DFT (PBE) gives monoclinic NaBiO2 in #12 a ρ of 6.063 g/cm³, a mean NN distance of 2.197 Å, a length of lattice vector a of 13.06 Å, a length of lattice vector b of 3.452 Å, a c-axis lattice parameter of 6.439 Å and a ∠(a, c) of the conventional cell of 94.99 °.

DFT (PBE) gives tetragonal ScZnTlC2 in #115 (at a pressure of 10 GPa) a length of lattice vector a of 3.775 Å, a c-axis lattice parameter of 5.343 Å, a ρ of 7.386 g/cm³, a mean NN distance of 2.235 Å, a shortest C–X distance (X in the first shell) of 2.177 Å and a maximum distance from C to its first-shell neighbors of 2.177 Å.